formula, symmetry, method, remark, energy of formation [eV per atom]
BeAg2GeO4, "I-4, tetragonal", optB88-vdW, doubtful: it includes the strain energy of another functional's geometry, -1.50
Hf4RhCu, "P4/mmm, tetragonal", DFT (LDA), -, -0.39